Computed values

O/Pd(111) with 7.6 O atoms nm⁻² adsorbed on the originally clean surface, 0.79 nm² cell by r2SCAN+rVV10 (remark: a rebuilt layer, which a real surface needn't reach; its electronic state is in doubt; r2SCAN+rVV10's magnetism here may be an artefact) → number of broken back bonds per cell 6
wurtzite AlN in P63mc, B on Al's site next to a vacancy of N, net spin 1 μB at charge 0 and 0 μB at charge -1 by HISS (remark: a lower electronic state was found; one vibration describes it poorly; such values missed their lab check) → Huang-Rhys parameter for charge state 0, from the relaxed geometry of charge state -1 25, effective vibrational energy ħΩ of the charge 0 state along the 0/-1 configuration coordinate 71 meV, Huang-Rhys parameter for charge state -1, from the relaxed geometry of charge state 0 28, effective vibrational energy ħΩ of the charge -1 state along the 0/-1 configuration coordinate 52 meV, emission linewidth at 0 K for hole capture by the -1 charge state 0.50 eV
amorphous ternary oxide containing indium and zinc in a mole ratio of 5 to 1, O atom (bonded to 2 In and 2 Zn; 3.72 Å from the defect) at an O vacancy holding one H (charge -1; as H on metal; the missing O was bonded to 3 In; nearest metals In at 1.9 Å, In at 2.0 Å, In at 3.4 Å, In at 3.5 Å and Zn at 3.5 Å) by r2SCAN meta-GGA (remark: not checked against measurements; a learned potential made the glass; it may ionize in a larger cell; metals trap two of the electrons, and in HSE06 such forms are almost never as stable as charge +1; without the cell's charged background, about 0.2 eV higher per unit of positive charge; with the core hole its sign may differ) → initial-state oxygen 1s core-electron binding energy minus its mean value in the film without defects -0.15 eV, O 1s binding energy shift without final-state effects, relative to the same atom in the absence of the defect 0.07 eV
elementary step IrH(PF₃)₄* → IrH(PF₃)₃* + PF₃* over Ir(111) in the presence of 5.6 preadsorbed CO species per nm², 1.61 nm² cell by RPBE//rev-vdW-DF2 (remark: this method puts whole depositions too far uphill; an adsorbed state may be short-lived) → reaction energy E_rxn, non-interacting separate adsorbates -0.55 eV
the reaction cyclo[C(CCH2)CHCHCHCH]* → cyclo[C(CCH2)CCHCHCH]* + H* on Co/Si-terminated CoSi2(110) by harmonic transition-state theory on r2SCAN+rVV10//rev-vdW-DF2 (remark: the same calculation in rev-vdW-DF2 missed its lab check on barriers) → lg(k_fwd/s⁻¹) at 200 °C 7.6, lg(k_fwd/s⁻¹) at 300 °C 8.8, lg(k_fwd/s⁻¹) at 400 °C 9.6, log10 of the reverse reaction rate per site in s⁻¹ at unit coverages and 300 °C 6.2, log10 of the fraction of gas-phase collisions with the surface that lead to reaction at 300 °C 0.0
Ru in P6₃/mmc, no. 194, brittle cleavage along a (0001) sheet of Cu solutes occupying Ru lattice sites, 15.79 Cu per nm² or 1 per primitive cell of the plane, neutral cell, cut between atomic planes 2.13 Å apart by RPBE on rescaled r2SCAN geometries (remark: the same calculation in r2SCAN missed its lab check) → E_seg per Cu atom (bulk → relaxed cleavage surface, negative values weaken cohesion) -0.72 eV, relative change in relaxed W_sep vs. the pure crystal -37.4 %
non-crystalline InGaZnO₄ formed by cooling at 3 kelvin per picosecond, O atom (of a hydroxyl; neighbours Ga at 1.94 Å (which has 5 O), In at 2.29 Å (6 O), In at 2.62 Å (6 O); H at 0.972 Å; 0.97 Å from the defect) at interstitial H (charge +1; as a hydroxyl; nearest metals Ga at 2.5 Å, In at 2.7 Å, Ga at 2.9 Å, In at 3.1 Å and Zn at 3.1 Å) by LAK on r2SCAN geometries (remark: such values missed their lab check; a learned potential made the glass; the sign means little, as η is near 1) → ¹⁷O quadrupole coupling C_Q (eQV_zz/h) -6.84 MHz, electric-field-gradient (EFG) asymmetry η 0.93
bixbyite La₂O₃, substitutional calcium on the lanthanum site, on the 24d site with 6 O neighbours at a mean 2.45 Å by r2SCAN with HSE06 band edges (remark: r2SCAN misplaces the host's 4f levels; the host's gap may be too narrow; the carriers probably lie mostly on the host's atoms; this method missed its lab check) → E(1−/1+) - E_VBM 0.88 eV, E_CBM - E(1−/1+) 4.04 eV
amorphous In-Zn oxide (In:Zn = 1:3), O atom (bonded to 2 In and 2 Zn; 3.13 Å from the defect) (the higher in shift of 2 such) at an O vacancy holding one H (charge +1; as H on metal; the missing O was bonded to 1 In and 3 Zn; nearest metals Zn at 1.8 Å, Zn at 2.0 Å, In at 2.4 Å, Zn at 2.5 Å and Zn at 3.0 Å) by r2SCAN meta-GGA (remark: not checked against measurements; a learned potential made the glass; without the cell's charged background, about 0.2 eV higher per unit of positive charge; with the core hole its sign may differ) → initial-state oxygen 1s core-electron binding energy minus its mean value in the film without defects 0.27 eV, O 1s binding energy shift without final-state effects, relative to the same atom in the absence of the defect 0.03 eV
reaction Cu(P(CH3)3)(acac)* → Cu(acac)* + P(CH3)3* on Al-terminated θ-CuAl2(001) precovered with 2.7 CH3CH(CH2)CH3 per nm², 1.83 nm² cell, acac: acetylacetonate by harmonic transition-state theory on rev-vdW-DF2 (remark: this method missed its lab check on clean surfaces' barriers; the surface itself rearranges; a bond is so stretched that an adsorbate may be little more than its pieces; the layer rearranges into a higher form than its reference, and a lower one may exist; an adsorbed state may be short-lived; it may split as it lands; the saddle has no imaginary mode on a rigid slab; the search may have missed a lower arrangement of the layer; may be too fast, as any rise to the separated fragments isn't counted; further bonds break past the saddle) → lg(k_fwd/s⁻¹) at 200 °C 2.5, lg(k_fwd/s⁻¹) at 300 °C 4.2, lg(k_fwd/s⁻¹) at 400 °C 5.4
Ta in Im-3m, no. 229, Cl_i at the pure edge dislocation, b = (1/2)⟨111⟩,, Burgers vector 1/2⟨111⟩, line along ⟨112⟩, glide plane (110), one defect per 8.0 Å of line by DFT (PBEsol) → nearest-neighbor distance of Cl in the bulk 2.21 Å, net charge on the chlorine atom from Löwdin population analysis, in the bulk 0.55 e
4H-SiC(0001):H (1 H per top Si), band of the symmetric C-H stretch of CH3 bonded to N (6 modes per cell) at the reacting site after the step Si-H* + Hf(NMe2)4 → Si-Hf(NMe2)3* + HNMe2, 1.0 nm² cell by DFT (PBEsol) (remark: the product may have lower forms) → mean length of the bonds involved in the stretch 1.111 Å
6-atom manganese cluster on the (0001) surface of titanium, lowest form found, unreacted with the surface by r2SCAN+rVV10 (remark: this method missed its lab check; rests on an intact structure that is metastable against reacting with the surface; the slab's magnetism may be an artefact; a cluster changed between flat and heaped in this method; its magnetic state differs between methods) → fragmentation energy, N → 4 + 2 atoms, both fragments adsorbed 0.51 eV, fragmentation energy, N → 3 + 3 atoms, both fragments adsorbed 0.38 eV
ordered In₀.₇₅Al₀.₂₅As in P-43m, no. 215, interstitial gold, an ordered alloy by HSE06 hybrid DFT (remark: a lower state may be missing; this method missed its lab check) → most positive stable charge 1 e, lowest value of q among the stable charge states 0.00 e
tellurobismuthite (Bi₂Te₃), substitutional iodine on the tellurium site, on the 3a site with 6 Bi neighbours at a mean 3.27 Å by r2SCAN+rVV10 with HSE06 band edges + a hydrogenic model with r2SCAN's band mass (remark: spin-orbit coupling matters here, and is left out; this method missed its lab check) → E(0/1+) - E_VBM 0.84 eV, E_CBM - E(0/1+) 0.00 eV
amorphous phase of Si₂N₂O, reaction Si-N + H2S → Si-SH + H-N of one molecule with one Si-N bond, at one 1.69 Å bond picked as typical, with the attacked Si bonded to 3 N and 1 O, and the leaving N to 3 Si at angles of 121° and 139° to the bond, in the product by r2SCAN+rVV10 (remark: a learned potential made the glass; other bonds change too; the attacked bond doesn't fully break) → distance between the attacked Si and the leaving N 1.82 Å, Si–S_mol distance at the attacked Si 2.31 Å, r(S_mol···H_transferred) 2.51 Å, d(N_leaving–H_transferred) 1.06 Å
alpha-quartz SiO2 in P3221, C on O's site next to interstitial Li, charge 0, spin 1/2, about C1 symmetry, nucleus: C with 3 Si at 1.83 to 1.86 Å, part of the defect and with the most spin by r2SCAN on HSE06 geometries → N↑ − N↓ in the atom's Voronoi cell 0.816 electrons
α-Al₂O₃(0001) hydroxylated to 15.3 bridging OH/nm², reaction O-H* + O-Si(OH)3* → (O)2Si(OH)2* + H2O (condensation; following O-H* + SiCl4 → O-SiCl3* + HCl and then O-SiCl3* + H2O → O-SiCl2(OH)* + HCl and then O-SiCl2(OH)* + H2O → O-SiCl(OH)2* + HCl and then O-SiCl(OH)2* + H2O → O-Si(OH)3* + HCl; the grafted Si is bonded to one O of the surface), 1.37 nm² cell by HSE06-D3(BJ)//r2SCAN+rVV10 (remark: not checked against measurements) → reaction energy to the separated products 1.25 eV, energy of reaction to the separated products at the best site found 0.95 eV, reaction energy with the products still adsorbed 0.63 eV, E_des of the gas-phase product 0.62 eV
a bilayer of GaSe-type Ga2SSe (S-Ga-Ga-Se from the bottom) on SnS2 sliding from AbC AccA to AbC BaaB stacking, sites lettered from the bottom, anions in capitals, strained to a common lattice by DFT-LDA (remark: not checked against measurements) → peak shear stress between the layers when sliding away from AbC AccA stacking 351 MPa
c-BN, substitutional tin on the boron site, charge +1 by r2SCAN + T-matrix (remark: not checked against measurements; the defect's scattering is probably a little low; a charged defect's resonance can depend on the cell's size) → f_res,min from the phonon scattering phase shifts, sharp or broad resonance 5.5 THz
amorphous 1:3:6 indium-gallium-zinc oxide, O atom (bonded to 4 Zn; 3.43 Å from the defect) at an O vacancy with one H 2.9 Å away (charge -1; as H on metal; the missing O was bonded to 1 Ga and 3 Zn; the metals nearest to the vacant site are Zn at 1.7 Å, Ga at 1.7 Å, Zn at 1.7 Å, Zn at 2.6 Å and Zn at 2.9 Å) by r2SCAN meta-GGA (remark: not checked against measurements; a learned potential made the glass; metals trap two of the electrons, and in HSE06 such forms are almost never as stable as charge +1; without the cell's charged background, about 0.2 eV higher per unit of positive charge; with the core hole its sign may differ) → initial-state oxygen 1s core-electron binding energy minus its mean value in the film without defects 0.00 eV, O 1s binding energy shift without final-state effects, relative to the same atom in the absence of the defect -0.02 eV
ZnTe (F-43m) with Sb replacing 3.12% of the Te atoms (5.6×10²⁰ cm⁻³), periodic array of neutral dopants, at the undoped r2SCAN+rVV10 lattice, no spin-orbit coupling by LAK on r2SCAN geometries (remark: not checked against measurements) → scattering potential of the dopant for valence band holes (product of cell volume and r.m.s. matrix element, wave vector change 0.52 Å⁻¹, 0.21 eV from the band edge) 130 eV Å³
the reaction SiH2Cl2* → SiH2Cl* + Cl* on Si-terminated tetragonal WSi2(112) precovered with 18.5 W per nm², 1.24 nm² cell by harmonic transition-state theory on rev-vdW-DF2 (remark: this method missed its lab check on clean surfaces' barriers; the surface itself rearranges; an adsorbed state may be short-lived; it may split as it lands; the layer is metastable; only an estimate, as no saddle converged; further bonds break past the saddle) → lg(k_fwd/s⁻¹) at 200 °C 12.5, lg(k_fwd/s⁻¹) at 300 °C 12.5, lg(k_fwd/s⁻¹) at 400 °C 12.6
the reaction CH3CH2OH* → CH3CH2O* + H* on Mo(110) precovered with 5.3 I per nm², 1.12 nm² cell by r2SCAN+rVV10//rev-vdW-DF2 (remark: the same calculation in rev-vdW-DF2 missed its lab check on clean surfaces' barriers; the layer rearranges into a higher form than its reference, and a lower one may exist) → transition-state energy relative to the adsorbed reactant 0.54 eV, reverse activation barrier from the separately adsorbed products 1.63 eV, coverage-induced shift of the transition-state energy from its clean-surface value, both relative to the gas phase 0.39 eV